{"formula": "ScCu₂Zn", "sg": "Fm3̄m, no. 225", "xc": "PET-OMAD-S (machine-learned potential)", "atomic volume [A^3/atom]": 14.1}
{"formula": "YCo2SiSb", "sg": "I4mm", "xc": "mBEEF", "atomic volume [A^3/atom]": 16.6}
{"formula": "CoIr3Sb4Te4", "sg": "R3", "xc": "GGA-PBEsol", "atomic volume [A^3/atom]": 21.3}
{"formula": "SiSnO₄", "sg": "P2₁/c, no. 14", "xc": "r²SCAN", "atomic volume [A^3/atom]": 9.8}